Computed values

| Formula | Space group | System | Functional | Remark | Highest-frequency Γ mode without LO–TO splitting [cm^-1] |
|---|---|---|---|---|---|
| Sn2GeSi9 | P3m1 | - | PBEsol | without LO-TO splitting | 468 |
| TiSi | P4/mmm | - | PBEsol | without LO-TO splitting | 364 |
| MoIr5 | Cmmm | - | r²SCAN | without LO-TO splitting | 228 |
| ordered Cd0.2Hg0.6Zn0.2S | R3m | at a pressure of 1 GPa | PET-OMat-S (machine-learned potential) | without LO-TO splitting | 308 |
| BaMgOS | P6_3mc | in the unit cell of BaCdOS | PBEsol | without LO-TO splitting | 612 |
| Cs2Cd2SnTe4 | C2/m | -3% uniaxial strain along [100], other dimensions held | r²SCAN | without LO-TO splitting | 162 |
| Ti2AgZnGa2 | P-6m2 | at a pressure of 12 GPa | HSE06 | without LO-TO splitting | 285 |
| ordered Mg0.5Zn0.5S0.75Te0.25 | R3m | - | PBEsol | without LO-TO splitting | 390 |